Simulation summary

Q: What does r2SCAN give for Pd8Al2Se (space group P4/mmm, no. 123) (remark: metallic, and in good metals electrons carry most of the heat)?
A: The K/G is 2.77, the P-wave velocity V_P is 4.99 km/s, the transverse sound velocity is 2.46 km/s, the mean sound speed is 2.76 km/s, the θ_D is 332 K and the amorphous limit of the lattice thermal conductivity is 0.90 W m-1 K-1.